First-principles data

At the r²SCAN level, Mg2La2Sb2P (space group I4/mmm) shows an enthalpy of formation of -1.06 eV/atom.
At the GGA-PBEsol level, Mg3CuZn2CdSi2 (space group Amm2) shows an enthalpy of formation of -0.06 eV/atom.